Simulation summary

crystal; system; method; remark; point-defect segregation energy from bulk MoSi2 (negative if exothermic) [eV]
diffusion of the interstitial B along the (103)[010] symmetric tilt grain boundary in C11b MoSi2; -; DFT-r2SCAN; not checked against measurements; -0.51
diffusion of the pair of substitutional S and a vacancy on Si sites along the coincidence interface of tetragonal MoSi2(110) with Si-terminated 3C-SiC(111); 4:9 surface unit cells, twist angle 0.1°, in-plane strain in SiC of -2% and -2.3%; DFT-r2SCAN; "this method missed its lab check; an idealized interface"; -2.12
diffusion of the interstitial O along the coincidence interface of tetragonal MoSi2(110) with two sheets of graphene; 4:13 surface unit cell match, twist angle 13.9°, graphene strain 2.1% and 1.8%; RPBE+D4; "the same calculation in r2SCAN missed its lab check; an idealized interface"; -4.35
diffusion of the Si vacancy along the coincidence interface of tetragonal MoSi2(110) with bcc Ta(110); 3:7 lattice match, 24.7° rotation, strains of 1.4% and -3.1% in Ta; DFT-PBEsol; "the same calculation in r2SCAN missed its lab check; an idealized interface"; -0.14